With hybrid DFT (HSE06), we obtain for an O vacancy with added H near the interface of Al2O3 on In0.5Ga0.5As(110) (0.3 Å into the amorphous Al2O3 from interface 1, the upper (110) face of In0.5Ga0.5As against Al2O3) (remark: one site in one model; includes a wider rearrangement of the stack; the passivant doesn't stay bonded at the defect; its depth differs with its charge; not checked against measurements) an E_b (>0 bound) vs. interstitial H at 6.0 Å in a-Al2O3, E_F = E_VBM(In0.5Ga0.5As) of 0.92 eV, a H dissociation energy to an interstitial site 6.0 Å into a-Al2O3, midgap E_F of In0.5Ga0.5As (positive if bound) of 0.40 eV and a binding energy of H relative to an interstitial H 6.0 Å into the amorphous Al2O3, E_F at the conduction-band minimum of In0.5Ga0.5As (positive = bound) of -0.12 eV.